DFT results

Task: estimate the r2SCAN meta-GGA result for the (111) face of RuScLiTe (#216) (remark: may be polar).
Answer: surface energy per unit area 1.0 J/m^2

Q: What does r2SCAN meta-GGA give for Be2Si2SbAs3 (#5)?
A: The atomic volume is 20 Å³ per atom.

Task: estimate the r2SCAN meta-GGA result for HfZrN2IBr (P2).
Answer: magnetic moment 0.0 μB/atom

Task: estimate the r2SCAN meta-GGA result for Cu4LiSb (#216).
Answer: atomic volume 14 Å³ per atom

Q: What does r2SCAN meta-GGA give for Zr9Bi2N6 (#189)?
A: The D_calc is 7.92 g/cc, the energy relative to competing phases is 198 meV atom⁻¹, the E_coh is 6.29 eV per atom and the electronic DOS g(E_F) is 0.38 per eV per atom.

Q: What does r2SCAN meta-GGA give for the (010) face of M'-TaYO4 (#13) (against: SiC)?
A: The ionisation energy I at the semilocal level is 7.90 eV and the electron affinity E_ea calculated with a semilocal XC functional is 3.32 eV.

Q: What does r2SCAN meta-GGA give for SnMgLa (#62)?
A: The formation energy is -0.7 eV per atom.

Task: estimate the r2SCAN meta-GGA result for the (112) surface of CrIr3 (I4/mmm).
Answer: r2SCAN-calculated energy of nondissociative adsorption of H2O -0.82 eV

Task: estimate the r2SCAN meta-GGA result for MnHfAs (#62).
Answer: formation energy -0.8 eV per atom

Q: What does r2SCAN meta-GGA give for AlCoLa (#62)?
A: The bulk elastic modulus is 56 GPa.

Task: estimate the r²SCANh result for Be11CrSe12 (Fdd2).
Answer: atomic volume 20 Å³ per atom

Q: What does r²SCAN+rVV10 give for Na6SrTh6F30 (R-3)?
A: The calculated energy gap is 1.7 eV.